{"formula": "near-interface Si vacancy, HfO2/SiO2 on (001) Si", "case": "in Si, 1.7 Å from interface 1 (upper Si(001) face in contact with SiO2), site coordinated by 4 Si", "xc": "HISS", "remark": "one site in one model; a nearby site is lower; a lower state of another sort isn't counted; the defect moves or rebonds away from this site; includes a wider rearrangement of the stack; the same calculation in HSE06 missed its lab check", "(+2/+1) charge transition level above the Si VBM [eV]": 0.00, "(+1/0) charge transition level above the Si VBM [eV]": 0.73}
{"formula": "interstitial H defect in the near-interface region of model 2 of the SiO2/Si(001) stack", "case": "0.1 Å into the Si from interface 1, bonded to 2 Si at charge +1, bonded to 1 Si at charge -1", "xc": "r²SCAN", "remark": "one site in one model; a metastable level in HSE06; includes a wider rearrangement of the stack; its rebonding leaves an atom further out short of a bond; its depth differs with its charge; the same calculation in HSE06 missed its lab check", "(+1/0) charge transition level above the Si VBM [eV]": 0.59}